Simulation summary

crystal, symmetry, case, method, remark, result
"aqueous-phase Si–N bond cleavage by H2O, aided by H3PO4, in the SiO_xN_y model cluster Si(OSiH3)(NH2)2-NHSiH3", -, "1 M etchant, 3 more waters treated explicitly, associative channel", ωB97M-V/SMD//B3LYP-D4, this method missed its lab check, "free energy of the seventh intermediate, an adduct, with respect to the isolated reactants at 25 °C -4.3 kJ mol⁻¹; Gibbs energy of the eighth transition state relative to the separated reactants (Si-N breaks, 25 °C) 12.6 kJ/mol; ΔGPC relative to isolated reactants (T = 25 °C) -68.7 kJ mol⁻¹"
tetragonal Al4Ca, "I4/mmm, no. 139", Al interstitial (Al_i), PBEsol + defect scattering theory, "not checked against measurements; less reliable, as a host atom has left its site", "Δρ0,avg/c in the dilute limit 21.0 μΩ cm per at.%"
near-interfacial H_i defect in an a-ZrO2/a-Al2O3 stack, -, "depth of 0.6 Å in amorphous Al2O3 from interface 1, 1 O neighbor(s) in charge state +1, 1 Al and 1 Zr neighbor(s) in charge state -1", TASK, "one site in one model; a metastable level in HSE06; the H stays a proton, with its electrons on the stack's own atoms; the same calculation in HSE06 missed its lab check", "Et − Ev (+1/0), a-ZrO2 4.23 eV; Et − Ev (0/-1), a-ZrO2 2.30 eV"
"adsorption layer of CN on the (210) facet of TiSi (silicon termination, cell edges b < c < a)", -, surface cell area 0.97 nm², r²SCAN+rVV10//rev-vdW-DF2, not checked against measurements; lies above a mixture of thinner and denser layers in rev-vdW-DF2, "integral formation energy per adsorbate at 10.3 nm⁻² coverage, vs. CH4(g), NH3(g) and H2(g) 3.21 eV"
amorphous phase of InGaZnO4 (270 K/ps quench), -, "Zn atom (bonded to 4 O; to 3 O without the defect; 3.04 Å from the defect) at an O vacancy holding one H (charge -1; as H on metal; the missing O was bonded to 1 In, 1 Ga and 1 Zn; nearest metals Zn at 1.6 Å, In at 2.0 Å, Ga at 2.5 Å, Zn at 3.1 Å and Zn at 3.5 Å)", LAK on r²SCAN geometries, "such values missed their lab check; a learned potential made the glass; it may ionize in a larger cell; metals trap two of the electrons, and in HSE06 such forms are almost never as stable as charge +1; includes a lasting rearrangement of the glass", C_Q (e²qQ/h) of ⁶⁷Zn 15.6 MHz
the gas-phase dissociation HfF3(OH) → HfF3 + OH, -, -, ωB97M-V//ωB97X-D3(BJ), not checked against measurements, dissociation energy at 0 K 5.80 eV
SiBrCH3* → SiCH3* + Br* on the Si-terminated (10-11) surface of hexagonal MoSi2, -, -, optB88-vdW//rev-vdW-DF2, not checked against measurements; the surface itself rearranges, ΔE_rxn (species adsorbed separately) -0.44 eV
the gas-phase ion-pair formation e⁻ + GaMeBr2 → GaBr2⁻ + CH3⁺ + e⁻, -, -, PBE0-D3(BJ)//ωB97X-D3(BJ), not checked against measurements, thermochemical reaction threshold ΔE(0 K) 9.97 eV
bare W(110) versus amorphous Si3N4 with 4.3 NH2 and 4.3 NH per nm², -, "initial uptake of TaCl5 with no inhibitor, precursor at 10 Pa", transition-state theory on r²SCAN+rVV10 (no better than guessing on published processes), "this method missed its lab check on sticking probabilities; first steps on ideal surfaces, not a film's selectivity; one patch of a glass that a learned potential made; the slab has a lower form; this approach missed its lab check on selectivity; uptake on W(110) may be too high", decadic logarithm of the uptake rate ratio r(W(110))/r(Si3N4) at 250 °C 0.0; decadic logarithm of the uptake rate ratio r(W(110))/r(Si3N4) at 400 °C 0.0; decadic logarithm of the uptake rate ratio r(W(110))/r(Si3N4) at 550 °C 0.1
single O-for-Pt substitution 4.0 Å under the terminating Si plane of PtSi(011), -, "shortest axis b, longest axis c, oxygen relaxes out of the lattice site", rev-vdW-DF2, this method missed its lab check on pure metals, "substitutional formation energy E_f (μ_O from gaseous H2O minus H2, μ_Pt from bulk solid Pt) 1.09 eV"
clean (100) surface of TiN, -, "reaction [CH3O]* + Ru(EtCp)2 → EtCp* + [CH3O]Ru(EtCp)* (Ru(EtCp)2 = bis(ethylcyclopentadienyl)ruthenium) at a full inhibitor layer of trimethoxy(phenyl)silane (bound by SiPh(OMe)3 → SiC8H11O2* + CH3O*; 1.1 per nm²), less one molecule per cell,, 10 Pa gas pressure, 1.78 nm² cell", transition-state theory on optB88-vdW//r²SCAN+rVV10, "not checked against measurements; an unconfirmed saddle; its electronic state is in doubt; the product can fall back, so it assumes a further step that takes 1 s; the separated products may be too high; with estimated vibrations", "log10(net TOF / s⁻¹) at 150 °C, without competing reactions -18.0; log10(net TOF / s⁻¹) at 250 °C, without competing reactions -16.4; log10(net TOF / s⁻¹) at 350 °C, without competing reactions -16.0"
amorphous SiC:H dielectric whose H atomic fraction is 42% (represented by Si40C44H60), -, "reaction Si-Si + H2 → Si-H + H-Si of one molecule with one Si-Si bond, at one representative 2.28 Å bond, attacked Si coordinated to 2 C and 2 Si, leaving Si coordinated to 3 C and 1 Si at 103°, 112° and 117° to that bond", r²SCAN+rVV10, the glass is a bond-switching model, zero-point shift in the energy of the molecular precursor state at the bond (free gas and empty glass as reference) 0.07 eV; ZPVE contribution to the reaction energy ΔEr (w.r.t. the gas-phase reactant and guest-free glass) 0.21 eV
bare Ru(0001) as against amorphous HfO2 with 6.7 × 10¹⁴ OH/cm², -, "initial uptake of HfCl4 after the inhibitor bis(dimethylamino)dimethylsilane (100 Pa; a layer with a one-molecule gap in each cell wherever it stays), P_prec = 10 Pa", transition-state theory on r²SCAN+rVV10 (no better than guessing on published processes), "this method missed its lab check on sticking probabilities; first steps on ideal surfaces, not a film's selectivity; one patch of a glass that a learned potential made; this approach missed its lab check on selectivity; uptake on HfO2 may be too high; uptake on Ru(0001) may be too high", decadic logarithm of the uptake rate ratio r(Ru(0001))/r(HfO2) at 150 °C 0.0; decadic logarithm of the uptake rate ratio r(Ru(0001))/r(HfO2) at 250 °C 0.0; decadic logarithm of the uptake rate ratio r(Ru(0001))/r(HfO2) at 350 °C 0.0
Si dangling bond (backed by two Si and one O) near the interface of SiO2 on Si(001) (model 3), -, 0.8 angstroms inside the silicon from interface 2, r2SCAN, one site in one model; the same calculation in HSE06 failed its lab check, "ε(+1/0) − E_VBM, Si 0.28 eV"
a free-standing (010) film of 8 cation layers cut from polar orthorhombic (Pmn21) HfO2, -, "indexed on a 3.4 × 5.1 × 3.8 Å cell, bare", LDA on r²SCAN+rVV10 geometries, not checked against measurements; it may have no barrier to the lower form; only metastable, surface energy γ (mean of both faces) 1.24 J/m2; total energy relative to the bulk m-phase (P21/c) 349.8 meV per cation; absolute value of the vacuum-level discontinuity across the film 0.00 eV
F on O's site in amorphous Ga-Zn oxide (Ga:Zn = 1:5), -, "at an O site originally bonded to Ga at 1.80 Å, Zn at 1.89 Å, Zn at 1.98 Å, Fermi level at the conduction band minimum, against ½F2 and ½O2", HSE06 (relaxed in HSE06), "a learned potential made the glass; not checked against measurements; one site in one model; the ion has left its site, so it's more like an interstitial near a neutral vacancy", energy of formation for charge state -1 0.97 eV
"Ge:Hf0.5Zr0.5O2 in the antipolar Pbca phase, 6.25 cation% Ge", -, "epitaxially strained to the (001) plane of the polar phase at +2% biaxial strain, in its own lowest-energy orientation, single Hf15Zr15Ge2O64 SQS", LDA, not checked against measurements, energy above the polar Pca2_1 film 15.1 meV per formula unit
gas-phase dissociative ionization e⁻ + SnCl4(PMe3) → SnCl4 + PMe3⁺ + 2 e⁻, -, -, ωB97M-V//ωB97X-D3(BJ), not checked against measurements, thermochemical reaction threshold ΔE(0 K) 8.65 eV
Si vacancy near the interface of SiO2 on the (0001) and (000-1) faces of 4H-SiC, -, "3.8 Å from the SiO2/4H-SiC(000-1) interface (C face, interface 2), on the SiC side, site bonded to 4 C", HSE06, one site in one model; the defect moves or rebonds away from this site; this method missed its lab check; includes rebonding, vertical charge transition level (charge 0 to -1) above the valence-band maximum of 4H-SiC 3.08 eV; E_relax after vertical transition (0 → -1) 0.94 eV; vertical charge transition level (charge -1 to 0) above the valence-band maximum of 4H-SiC 1.13 eV; E_relax after vertical transition (-1 → 0) 1.01 eV; configuration coordinate displacement ΔQ for the 0/-1 transition 9.6 amu^½ Å
amorphous indium gallium oxide with an atomic In:Ga ratio of 1:2, -, "O atom (bonded to 2 In and 1 Ga; to 2 In and 2 Ga without the defect; 3.52 Å from the defect) at an O vacancy holding one H (charge -1; as H on metal; the missing O was bonded to 4 In; nearest metals In at 2.0 Å, In at 2.1 Å, In at 2.2 Å, In at 2.8 Å and Ga at 3.3 Å)", HSE06 on r²SCAN geometries, "such values missed their lab check; a learned potential made the glass; metals trap two of the electrons, and in HSE06 such forms are almost never as stable as charge +1", C_Q(¹⁷O) 5.27 MHz
Si–N bond cleavage by H2O in the hydrogen-rich nitride or polysilazane cluster model SiH2(NH2)-NHSiH3 in aqueous solution, -, "+3 explicit H2O, pure H2O, associative", DLPNO-CCSD(T)/CBS//B3LYP-D4 plus ωB97M-V/SMD solvation, this method missed its lab check, "relative Gibbs energy of the pre-reactive complex (25 °C, separated reactants as zero) 18.1 kJ mol⁻¹; free energy of the Si–O bond-forming transition state TS1 relative to the isolated reactants at 25 °C 89.8 kJ mol⁻¹; free energy of intermediate 1 (adduct) at 25 °C with respect to the separated reactants -9.5 kJ mol⁻¹; Gibbs energy ΔG of transition state 2 (transfer of hydrogen) relative to the infinitely separated reactants at 25 °C 34.1 kJ mol⁻¹; relative Gibbs energy of the adduct INT2 (25 °C, separated reactants as zero) 30.4 kJ mol⁻¹; Int3 adduct free energy vs. free reactants (25 °C) 3.3 kJ mol⁻¹"
"O-deficient, Ni-doped monoclinic HfO2 (P21/c), 3.12% of cation sites holding Ni and 1.56% of O sites empty for charge neutrality", -, "stress-free, Hf31NiO63 SQS supercell, one configuration", r²SCAN+rVV10, -, volumetric mass density 10.012 g/cm3; effective phonon frequency of the polar modes 342 cm⁻¹
"the aqueous conversion of [Ru(C3H6NO2)(H2O)4]²⁺ (octahedral, doublet, ligand bound by 1 amine N and 1 carboxyl O) to [Ru(C3H7NO2)(OH)(H2O)4]²⁺ (octahedral, doublet, ligand bound by 1 carboxyl O, protonated at amine N)", -, "balanced by liquid water; ligand, in any protonation state: β-alaninate", ωB97M-V/SMD//B3LYP-D4 with 12 explicit outer waters and a learned potential's vibrations, not checked against measurements; unsure by about 10 kJ/mol, Gibbs energy change under standard-state conditions at 25 °C 42.0 kJ mol⁻¹
hydroxylated α-Al2O3(0001) slab bearing 15.3 bridging OH per square nanometer of surface, -, "band of the antisymmetric Hf-Cl stretch of Cl bonded to Hf (one mode per cell) at the reacting site before the step O-H* + O-HfCl3* → (O)2HfCl2* + HCl (earlier: HfCl4 binds at O-H and loses Cl as HCl), cell area 1.4 nm²", PBEsol, "not checked against measurements; less sure, as it couples to atoms that were held; rough, from few k-points", IR intensity per cell summed over both in-plane directions 75 km/mol
O(2×2)/Ru(0001) surface with hcp-site O at 1/4 ML coverage, -, "surface Ru atom (bonded to H and 9 Ru; 1.2 Å below the adsorbate-free surface's top heavy atom) beside reacted SiH2(NMe2)2 (split into C4H12N2Si (on O and Ru) and 2 × H (on Ru)), coverage 0.99 × 10¹⁴ cm⁻²", r²SCAN ΔSCF on r²SCAN+rVV10 geometries, "its lab check passed, but had no case like this; other products may be lower", "Ru 3d5/2 core-level binding energy relative to EF (calibrated against one experimental peak) 279.46 eV; ruthenium 3d5/2 core-electron binding energy shift (ΔCEBE) from the same level in the substrate -0.53 eV; initial-state Ru 3d5/2 chemical shift referenced to the substrate signal -0.46 eV; Ru 3d5/2 XPS shift due to final-state effects, measured from the substrate's own peak -0.07 eV"
gaseous AlMe2F, -, name: fluorodimethylaluminium, ωB97M-V//ωB97X-D3(BJ), -, VIE 10.28 eV; adiabatic ionization energy (AIE) 9.62 eV
the reaction SiFI3* → SiI3* + F* on Si-terminated Mo3Si(110), -, -, harmonic transition-state theory on rev-vdW-DF2, this method missed its lab check on barriers, log10 k_fwd (s⁻¹) at 200 °C -3.8; log10 k_fwd (s⁻¹) at 300 °C -0.8; log10 k_fwd (s⁻¹) at 400 °C 1.3; base-10 logarithm of the per-site reverse rate constant in s⁻¹ at 300 °C and unit coverages -1.4; reactive sticking coefficient at 300 °C (log10) 0.0
the gas-phase dissociative electron attachment e⁻ + ZnMe(SiMe3) → Zn(SiMe3)⁻ + CH3, -, -, r²SCAN-D4//ωB97X-D3(BJ), not checked against measurements, thermochemical reaction threshold ΔE(0 K) 2.03 eV
H-saturated Si(111) (one H bonded to each top Si atom) after 5.2 H per nm² has been adsorbed, -, 1.15 nm² surface cell, r²SCAN+rVV10, "a rebuilt layer, which a real surface needn't reach", "pre-modification mean Bader charge of surface Si that becomes bonded to 1 added H 0.51 e; post-modification mean Bader charge of surface Si bound to 1 added H 1.19 e; mean Si–Si back-bond length before modification, for back bonds that stay intact, surface Si bonded to 1 of the added H 2.349 Å; avg. Si-Si back bond length, modified surface, intact bonds, surface Si with 1 added H 2.338 Å"
gas-phase ion-pair formation e⁻ + Si(vinyl)Cl3 → Si(vinyl)Cl2⁺ + Cl⁻ + e⁻, -, -, B2GP-PLYP-D3(BJ)//ωB97X-D3(BJ), not checked against measurements, thermochemical reaction threshold ΔE(0 K) 8.22 eV
isolated slab with 8 metal-atom layers built from bulk ferroelectric Pca21 Hf0.5Zr0.5O2 in the (011) orientation, -, "polar axis c, Hf and Zr in alternate planes, in-plane lattice relaxed, with areas as cut, with 1 × (OH⁻ added on the positive face and H⁺ added on the negative face) per 37 Å² cell", one-shot HSE06 on r²SCAN+rVV10 orbitals and geometries, "not checked against measurements; rough, as the bare film leaves this phase", "ΔE per surface charge pair added by H2O uptake, vs. the bare slab (negative if favorable) 0.626 eV"
amorphous Si3N4 with 4.3 NH2 and 4.3 NH per 100 Å² of surface, -, "tricarbonyl(cycloheptatriene)molybdenum adsorbed, 1.16 nm² supercell", transition-state theory on rev-vdW-DF2//r²SCAN+rVV10, not checked against measurements; one patch of a glass that a learned potential made; the slab has a lower form, Arrhenius desorption activation energy of the intact molecule at 250 °C 0.68 eV; base-10 logarithm of the rate constant for desorption of the intact molecule in s⁻¹ at 150 °C 9.7; base-10 logarithm of the rate constant for desorption of the intact molecule in s⁻¹ at 250 °C 11.3; base-10 logarithm of the rate constant for desorption of the intact molecule in s⁻¹ at 350 °C 12.3; base-10 logarithm of the rate constant for desorption of the intact molecule in s⁻¹ at 450 °C 13.0